First-principles data

r2SCAN meta-GGA predicts that InAu2Ba (space group P6_3/mmc, no. 194) has an intraband plasma frequency of 5.23 eV, a Fermi-surface rms average of vF of 7.54 ×10⁵ m/s, a product of electrical resistivity ρ and carrier mean free path λ of 15.5 ×10⁻¹⁶ Ω m², a lowest Drude plasma frequency of 2.56 eV, a maximum plasma energy ħω_p of 6.14 eV and a ρλ product along the best axis of 11.8 ×10⁻¹⁶ Ω m².
r²SCAN+rVV10 predicts that FrVP2S7 (space group C2) has a conduction-band density-of-states effective mass of 8.2 m₀, an effective density of states in the conduction band at 300 K of 5.9e+20 cm^-3, an energy separation to the next conduction band of the same spin of 0.93 eV, a hole eff. mass of 5.1 m₀, a valence-band density-of-states effective mass of 3.6 m₀ and a VB effective density of states at 300 K of 1.7e+20 cm^-3.